{"formula": "trigonal Cd₅ZnS₄Te₂", "sg": "P3m1, #156", "case": "neutral missing S atom (V(S)) (site 2 of 4), 36-site supercell", "xc": "GGA-PBEsol", "calculated energy separation between the highest filled and lowest empty states [eV]": 0.000}
{"formula": "rhombohedral YLuO₃", "sg": "R3c, #161", "case": "neutral missing Lu atom (V(Lu)), 30-site supercell", "xc": "DD-r2SCANH", "calculated energy separation between the highest filled and lowest empty states [eV]": 2.965, "net spin magnetic moment per cell [μ_B]": 3, "max. atomic spin moment m_s [μ_B]": 0.861}
{"formula": "trigonal In₂Ga₂AsSb₃", "sg": "P3m1, #156", "case": "Te substituting for As (Te(As)), 1 out of 4", "xc": "HSE", "calculated energy separation between the highest filled and lowest empty states [eV]": 0.000}
{"formula": "OsGa2", "sg": "Fddd", "case": "neutral Ga-on-Os antisite, 36-atom cell", "xc": "HSE", "calculated energy separation between the highest filled and lowest empty states [eV]": 0.000}
{"formula": "triclinic In₄GaP₂Sb₃", "sg": "P1, #1", "xc": "vdW-DF-C09", "calculated energy separation between the highest filled and lowest empty states [eV]": 0.000}
{"formula": "monoclinic LiSbS", "sg": "P2₁/m, #11", "case": "Se substituting for S (Se(S)), 1 out of 8", "xc": "HSE", "calculated energy separation between the highest filled and lowest empty states [eV]": 0.023}
{"formula": "rhombohedral Mn₂Cr₃GaS₈", "sg": "R3̄m, #166", "xc": "WC", "calculated energy separation between the highest filled and lowest empty states [eV]": 0.193}
{"formula": "trigonal KLiMnCl₆", "sg": "P312, #149", "case": "neutral native Cl interstitial (Clᵢ), 27-site supercell", "xc": "DSH", "calculated energy separation between the highest filled and lowest empty states [eV]": 0.000, "net spin magnetic moment per cell [μ_B]": 10, "max. atomic spin moment m_s [μ_B]": 3.949}
{"formula": "scheelite-type barium tungsten oxide", "case": "Ir substituting for W (Ir(W)), 1 out of 4", "xc": "DD-RSH-CAM", "calculated energy separation between the highest filled and lowest empty states [eV]": 3.675, "net spin magnetic moment per cell [μ_B]": 1, "max. atomic spin moment m_s [μ_B]": 0.493}
{"formula": "wolframite-type magnesium molybdate", "case": "P substituting for Mg (P(Mg)), 1 out of 4", "xc": "HSE12", "calculated energy separation between the highest filled and lowest empty states [eV]": 2.167, "net spin magnetic moment per cell [μ_B]": 3, "max. atomic spin moment m_s [μ_B]": 1.176}
{"formula": "Y6RuI10", "sg": "P-1", "case": "neutral Y vacancy (site 2 of 3), 34-atom cell", "xc": "CAM-B3LYP", "calculated energy separation between the highest filled and lowest empty states [eV]": 2.952, "net spin magnetic moment per cell [μ_B]": 1, "max. atomic spin moment m_s [μ_B]": 0.142}
{"formula": "orthorhombic ScNiAlO₄", "sg": "Imma, #74", "case": "neutral missing Sc atom (V(Sc)), 28-site supercell", "xc": "r²SCAN", "remark": "not the ground state", "calculated energy separation between the highest filled and lowest empty states [eV]": 0.000}
{"formula": "monoclinic SnGe₅SSe₅", "sg": "Pm, #6", "case": "P substituting for Se (P(Se)) (site 5 of 5), 1 out of 10", "xc": "mBEEF", "calculated energy separation between the highest filled and lowest empty states [eV]": 0.000}
{"formula": "ReO3-type tungstia", "case": "Re substituting for W (Re(W)), 11.1% Re substitution", "xc": "PBE0", "calculated energy separation between the highest filled and lowest empty states [eV]": 0.000}
{"formula": "orthorhombic In₂GaAs₂Sb", "sg": "Pmm2, #25", "case": "neutral missing As atom (V(As)) (site 3 of 4), 24-site supercell", "xc": "HSE", "calculated energy separation between the highest filled and lowest empty states [eV]": 0.000}
{"formula": "rhombohedral In₂PAs", "sg": "R3m, #160", "case": "S substituting for P (S(P)) (site 1 of 4), 1 out of 12", "xc": "LDA", "calculated energy separation between the highest filled and lowest empty states [eV]": 0.000}